| Formula | Case | Functional | Remark | ¹⁷O quadrupole coupling C_Q (eQV_zz/h) [MHz] |
|---|---|---|---|---|
| a-InGaZnO4 (cooling rate 3 K/ps) | O atom (bonded to 2 In, 1 Ga and 1 Zn at 1.85 to 2.31 Å), defect-free, quenched sample 4 | LAK on r2SCAN geometries | such values missed their lab check; a learned potential made the glass | 2.48 |